First-principles data

According to DFT-PBEsol, indium on the zinc site (In_Zn) in Ir2Zn2Ga [P4/mbm] (1 of 12 replaced) has a density of states within about 0.4 eV of the Fermi level of 0.316 states/eV per atom. At the DFT-HSE06 level, the (110) surface plane of Mn2Ta2O7 [C2/m] (thickness t = 10.5 Å) (remark: not the ground state) shows a surface energy of 0.7 J/m². At the DFT-PBEsol level, osmium on the iron site (Os_Fe) in ScFeSi [P4/nmm] (1 of 8 replaced) shows a substitution energy of 0.3 eV. At the DFT-HSE06 level, a neutral indium vacancy defect (Vac_In) (site 1 of 2) in Mg12PtIn3 [P4/mmm] (32 atoms/cell) shows a density of states within about 0.4 eV of the Fermi level of 0.374 states/eV per atom. According to DFT-r2SCAN, Ba2AlTaO6 [Fm-3m] has a lattice constant a of 7.974 Å. According to DFT-PBEsol, aluminum on the zinc site (Al_Zn) in BaZnGe3 [I4mm] (1 of 5 replaced) has a density of states within about 0.4 eV of the Fermi level of 0.318 states/eV per atom. According to DFT-HSE06, Sn2Ge3STe4 [Cm] has a calculated band gap of 0.8 eV. At the DFT-HSE06 level, the (100) surface plane of Ca2Pd2Ga [C2/c] (thickness t = 19.1 Å) shows a calculated band gap of 0.0 eV. According to DFT-PBEsol, V2MnSn2Si4 [C2] has a density of 6.470 g/cm³, a mean distance to the nearest neighbour of 2.520 Å, a lattice constant a of 4.672 Å, a lattice constant b of 8.370 Å, a lattice constant c of 6.649 Å and a β of the conventional cell of 90.37 °. At the DFT-r2SCAN level, Ta4CdRh11 [Ama2] (pair in the far arrangement) shows a density of states within about 0.4 eV of the Fermi level of 0.547 states/eV per atom. According to DFT-PBEsol, a neutral oxygen vacancy defect (Vac_O) in NaBa3SbO6 [R-3c] (44-atom supercell, referenced to the pure elements) has a formation energy of 4.2 eV. At the HSE06+D3 level, a sheet of NaCN4H3O [Pmma] (N = 2 layers) shows a mean electron effective mass of 1.23 electron masses.